DFT results

With DFT (PBEsol), we obtain for Au1 Ga1 O1 S1 [P21/c] a directional harmonic mean hole mass ⟨1/m_h*⟩⁻¹ of 1.914 m0 and a median ħω of optical transitions of 5.277 eV. With RS-DDH, we obtain for Ga2 O7 Si2 [C2/m] (ε_[001] = -2.4%, uniaxial) a calculated min. direct gap of 6.768 eV. Calculations on Cu3 O12 Sn4 Sr1 [Im-3] with HSE06 hybrid DFT yield a magnetization M of 0.15 μB/atom. With r2SCAN meta-GGA, we obtain for Ga1 Li1 Ni1 Pt1 [F-43m] (remark: without LO-TO splitting) a highest phonon wavenumber at q = 0 (without LO–TO splitting) of 461 cm⁻¹.